Compound & Space group & Method & Computed band gap [eV] \\
\hline
SnGeAs$_{2}$ & C2/m, #12 & r2SCAN+rVV10 & 0.3 \\
CsMgSb & P4/nmm, #129 & HSE & 1.3 \\